Simulation summary

PET-MAD-S 1.6 (machine-learned potential) gives AlFeH₆Na [P312] (-0.75% (0001) biaxial strain) a strain energy per atom of 0.577 meV atom⁻¹ and a ⟨σ∥⟩ (tension positive) of -1.409 GPa.
PBEsol predicts that cotunnite HfO2 [Pnma] (+1% uniaxial strain along [010]) has a computed bandgap energy of 3.37 eV. As measured, HfO2 (phase not stated) has a band gap of 5.6 eV (approximate, gate dielectric).
PBEsol predicts that Sc₃Se₂Te₂ [C2/m] has a B0 of 56 GPa.
r2SCAN gives ordered Y₃Sc₀.₅Ga₀.₅N₄ [P2/m] (+1.5% (001) biaxial strain) (remark: doubtful) a CBM effective mass of 0.26 mₑ.
r2SCAN+SOC gives Au4Pd4Ge [I4/mmm] a N(E) within ~0.2 eV of EF of 0.380 states/eV per atom.
PBEsol predicts that BaCoF₆ [R3̄m] (remark: doubtful) has an average volume per atom of 13.3 Å^3/atom.
LAK gives C₂P₁₃ [R3̄m] a N(E) within ~0.4 eV of EF of 0.485 states/eV per atom.
r2SCAN gives F₃GaTa [Pm3̄m] (in the unit cell of VGaF₃) (remark: doubtful: a missing or small moment may come from starting with too little spin, or none) a computed bandgap energy of 0.00 eV.
SevenNet-0 (machine-learned potential) gives Pt₃Zr [I4/mmm] (in the unit cell of ZrAl₃) a B0 of 172 GPa.
GAM gives GeLiNbRu [F4̄3m] a computed bandgap energy of 0.36 eV.
M06-SX predicts that B8 MgTe (+4.5% (0001) biaxial strain) has a computed bandgap energy of 1.44 eV. In experiments on unstrained MgTe (phase not stated), the band gap is 3.49 eV.
r2SCAN+SOC predicts that MoOs3 [Pmmn] (+1.5% biaxial strain in the (100) plane) has an average volume per atom of 14.7 Å^3/atom.
PBEsol predicts that Co₃GePdSi₃ [R3] has an average volume per atom of 11.7 Å^3/atom.
SevenNet-0 (machine-learned potential) predicts that Nb₈TaZr₃ [R3m] has an elastic constant C44 of 23.22 GPa, a νH of 0.416, an isotropic aggregate VP of 4.448 km s⁻¹, a transverse wave speed cT in a polycrystalline solid of 1.689 km s⁻¹ and a Debye temperature ΘD from the average sound velocity of 210.2 K.
HSE06 predicts that AlGePd₂ [P2₁/c] has a computed bandgap energy of 0.00 eV.
r2SCAN predicts that HgNi₂Sc₃ [P4/mmm] has a N(E) within ~0.2 eV of EF of 0.685 states/eV per atom.
r2SCAN predicts that IrTa₂ [I4/mmm] (+2% strain along [001], no Poisson relaxation) has a mean nearest-neighbor separation of 2.807 Å, a shortest bond length from Ir to its first coordination sphere of 2.807 Å and a longest Ir bond length in the first coordination shell of 2.889 Å.
LDA predicts that L10 MnPt (remark: doubtful: it includes the strain energy of another functional's geometry) has a ΔEf of -0.12 eV per atom.
SCAN0 predicts that AsCd₆Cs₃P₅Rb₃ [P31m] has a computed bandgap energy of 1.60 eV.
LDA+U gives Cr₃CsK₂Te₆ [C2/m] (ferromagnetic order) a largest atomic spin magnetic moment of 3.387 Bohr magnetons.
MACE-MPA-0 (machine-learned potential) predicts that InGa4N3Sb2 [Imm2] has a ΔEf of -0.06 eV per atom.
rev-vdW-DF2 predicts that ordered Sn₀.₅Ge₀.₅Se₀.₅Te₀.₅ [Pm] (+1.5% (001) biaxial strain) has a computed bandgap energy of 0.48 eV.
MS-B86bl predicts that Al₂Ga₄InSb₇ [R3m] has a computed bandgap energy of 0.00 eV.
r2SCAN gives AlAsSSe₃ [P1] (+0.8% uniaxial strain parallel to [010]) a strain energy per atom of 0.095 meV atom⁻¹ and a uniaxial stress (tension positive) of 0.145 GPa.